First-principles data

r2SCAN meta-GGA run on Ir₆FeCr₅ [Immm] finished: average atomic basin volume of chromium from Bader analysis = 9.4 Å³, average atomic basin volume of iron from Bader analysis = 9.8 Å³, average atomic basin volume of iridium from Bader analysis = 17.5 Å³
r²SCAN+rVV10 run on C₂₆H₂₆F₂O₂Ti [C2] finished: m_h* at 23° from [101] = 5.3 m_e, hole effective mass along the b axis = 9.6 m_e, m_h* at 21° from [10−1] = 12 m_e
r2SCAN meta-GGA run on ZnPdMg [Imma] finished: E_form = -0.54 eV per atom
r2SCAN meta-GGA run on Sn₂AuNi [Pmmn] finished: E_form = -0.12 eV per atom
r2SCAN meta-GGA run on TaZr₂Y₃N₆ [C2/m] finished: G = 159 GPa, elastic modulus (E) = 388 GPa, ν = 0.22, ρ_calc = 7.73 g/cc, modulus of hydrostatic compression = 227 GPa, universal elastic anisotropy (A_U) = 0.09
r²SCAN+rVV10 run on C10H10N2NaO4ReS2 [P-1] finished: closest C–S contact distance = 1.77 Å, closest Na–O contact distance = 2.26 Å
HSE06 hybrid DFT run on UCu₂Ba₂Se₅ [C2/m] finished: calculated energy gap = 1.42 eV
r2SCAN meta-GGA run on ZnRu₂Sc₃ [P-3m1] (remark: metallic, and in good metals electrons carry most of the heat) finished: bulk modulus divided by modulus of rigidity = 2.49, speed of sound (longitudinal) = 5.44 km/s, transverse wave speed c_T = 2.78 km/s, v_m = 3.12 km/s, characteristic Debye temperature Θ = 362 K, κ_min = 0.93 W/m·K
r2SCAN meta-GGA run on Pt₈MgCa₃ [R3m] finished: N(E_F) with SOC = 0.64 per eV per atom, atomization energy per atom with SOC = 5.00 eV per atom
r²SCAN+U run on Cs2NaPu3O12 [R-3m] finished: volume = 18.2 A^3/atom
r2SCAN meta-GGA run on Cs₃Pb₂C₃O₉I [C2/m] finished: effective electron mass in the b direction = 0.97 m_e, electron effective mass along [001] = 4.7 m_e
r2SCAN meta-GGA run on SnPdNa₂F₈ [P-1] finished: volume = 14.2 A^3/atom
r2SCAN meta-GGA run on InMg₂ [P-1] finished: worst-axis ρ_0λ = 11.0 ×10⁻¹⁶ Ω m²
r2SCAN meta-GGA run on RhRuBaAs₂ [I-4m2] finished: magnitude of C_Q(Ru) = 6.52 MHz, highest zero-field quadrupole resonance frequency of the Ru nuclei = 1.96 MHz, Rh-site V_zz = 2.67 ×10²¹ V/m², Rh-site field-gradient asymmetry parameter = 0.00, As-site V_zz = 4.16 ×10²¹ V/m², As-site field-gradient asymmetry parameter = 0.95
r2SCAN meta-GGA run on InPdRhZr [F-43m] finished: PDOS(E_F) of zirconium 4d orbitals per eV per atom of Zr = 0.71, PDOS(E_F) of rhodium 4d orbitals per eV per atom of Rh = 0.77, PDOS(E_F) of palladium 4d orbitals per eV per atom of Pd = 0.36, PDOS(E_F) of indium 5s orbitals per eV per atom of In = 0.040, PDOS(E_F) of indium 5p orbitals per eV per atom of In = 0.50
r²SCAN+rVV10 run on AgS₂Cl [C2/m] finished: m_h* at 19° from [101] = 0.20 m_e, hole effective mass along the b axis = 0.46 m_e, m_h* at 15° from [10−1] = 2.9 m_e